Simulation summary

When a nearest-neighbor H_i–C_O pair in bixbyite indium sesquioxide (Ia-3, No. 206) (q = -1, point group C1) is calculated with RPBE at r2SCAN's lattice, the H-C bond distance at the defect site is 1.099 Å. When a P_Al center in aluminium antimonide (AlSb) (F-43m, No. 216) (neutral point defects, number density 1·10²⁰ cm⁻³) is calculated with HSE06 (partly with r2SCAN force constants) + T-matrix and Boltzmann transport (remark: the same calculation in r2SCAN missed its lab check; from a small supercell, whose images affect the defect strongly), the mean phonon-defect scattering rate at 0.5 THz (force-constant perturbation only) is 0.77 ns⁻¹, the mean phonon-defect scattering rate at 1 THz (force-constant perturbation only) is 30 ns⁻¹, the mean phonon-defect scattering rate at 1.5 THz (force-constant perturbation only) is 230 ns⁻¹, the mean phonon-defect scattering rate at 2 THz (force-constant perturbation only) is 80 ns⁻¹ and the mean phonon-defect scattering rate at 3 THz (force-constant perturbation only) is 51 ns⁻¹.